First-principles data

Ga4NiCo2Mn (R-3m) | r2SCAN | magnetic moment 0.70 μB per atom
InSr5 (Cmmm) | r2SCAN | magnetic moment 0.00 μB per atom
Pt12Ni3Fe (P4/mmm) | r2SCAN | magnetic moment 0.60 μB per atom
ilesite (MnSO4·4H2O) | r²SCAN+U+rVV10 | magnetic moment 0.00 μB per atom
Al3TiY2 (R-3m) | r2SCAN | magnetic moment 0.00 μB per atom
VFeCsSe3 (P21/m) | r2SCAN | magnetic moment 0.33 μB per atom
NpLaCl6 (P-6) | r²SCAN+U | magnetic moment 0.50 μB per atom
IrCs4O4 (I4/m) | r²SCAN+rVV10 | magnetic moment 0.00 μB per atom
Ni5La9O19 (Fmm2) | r²SCAN+U | magnetic moment 0.00 μB per atom
FeCo2S4 (P4122) | r2SCAN | magnetic moment 0.29 μB per atom
NiK6Cl8 (Fm-3m) | r²SCAN+U+rVV10 | magnetic moment 0.13 μB per atom
HgCe3K3Se8 (C2/m) | r²SCAN+rVV10 | magnetic moment 0.07 μB per atom
ordered Ni3Sb0.5As0.5 (P4/mmm) | r2SCAN | magnetic moment 0.13 μB per atom
Ga5Yb3O12 garnet | r2SCAN | magnetic moment 0.00 μB per atom
Hf4MnIr2 (R-3m) | r2SCAN | magnetic moment 0.00 μB per atom
RuPuAgO6 (C2/c) | r²SCAN+U | magnetic moment 0.00 μB per atom
IrK3O4 (I4/mmm) | r2SCAN | magnetic moment 0.25 μB per atom
CrBeCe3S7 (P63) | r2SCAN | magnetic moment 0.25 μB per atom
KIn2PuBr6 (R3) | r²SCAN+rVV10 | magnetic moment 0.50 μB per atom
AmLiCs2I6 (Fm-3m) | r²SCAN+rVV10 | magnetic moment 0.60 μB per atom
PtCuLa2O6 (C2/m) | r²SCAN+U | magnetic moment 0.00 μB per atom
Fe14CrSi (Cmmm) | r2SCAN | magnetic moment 2.06 μB per atom
Pd3CuAg3O8 (C2/m) | r2SCAN | magnetic moment 0.12 μB per atom
Ta12O33P (C2) | r2SCAN | magnetic moment 0.02 μB per atom
CuInO5P (Pnma) | r2SCAN | magnetic moment 0.00 μB per atom
MoCrSr4O8 (C2/m) | r²SCAN+U | magnetic moment 0.00 μB per atom
Co3CrAs4 (Pm) | r2SCAN | magnetic moment 0.00 μB per atom
CoMnYSi2 (I-4m2) | r2SCAN | magnetic moment 0.69 μB per atom
Sc5Rh2 (Ibam) | r2SCAN | magnetic moment 0.08 μB per atom
PaCuKSe3 (Cmcm) | r²SCAN+rVV10 | magnetic moment 0.00 μB per atom
HfTi5Zn6 (Immm) | r2SCAN | magnetic moment 0.00 μB per atom
Co2S3 (dicobalt trisulfide) (P-31c) | r2SCAN | magnetic moment 0.00 μB per atom